Computed values

crystal; space group; case; theory; remark; result
Ag₆InSn; P6̄m2; -; GGA-PBEsol; -; electronic density of states near the Fermi level (within about 0.2 eV) 0.297 states/eV per atom
C₅H₅BO₄; P2₁/c; +2.4% biaxial strain parallel to (001); evGW0@r2SCAN; -; computed band gap 5.77 eV
La2Pt8NiPd; P6/mmm; -; HSE; -; computed band gap 0.00 eV
HfZrCr₆N₈; Fmmm; -; OFR2; not the ground state; "electronic density of states near the Fermi level (within about 0.4 eV) 0.252 states/eV per atom; spin polarisation near the Fermi level 9.58 %; largest atomic spin magnetic moment 2.753 μ_B"
C20H16Br4FeS8Se8; P-1; +1% uniaxial strain along [010]; SOGGA; -; "electronic density of states near the Fermi level (within about 0.4 eV) 0.128 states/eV per atom; spin polarisation near the Fermi level -43.46 %; largest atomic spin magnetic moment 3.611 μ_B"
MnTe; F4̄3m; +0.75% biaxial strain parallel to (111); PBEsol+DMFT; -; "maximum long-time d-shell magnetic moment in the paramagnetic phase 4.261 μ_B; instantaneous d-shell moment (maximum over sites) 4.318 μ_B"
RhPt₆Ag₃; P3m1; -; MACE-MPA-0 (machine-learned potential); -; V/N 16.1 Å³/atom
Ta5TiGa2C2; Amm2; -; r²SCAN; -; "density ρ 12.81 g/cm^3; ⟨d_NN⟩ 2.256 angstrom; a 8.341 angstrom; unit-cell parameter b 3.220 angstrom; lattice constant c 10.77 angstrom; average distance from the Ta site to its 2 nearest neighbors 2.189 angstrom"